First-principles data

LDA+SOC predicts that Ga1 Si1 in P6_3/mmc (remark: doubtful: it includes the strain energy of another functional's geometry) has a formation energy of 0.29 eV/atom.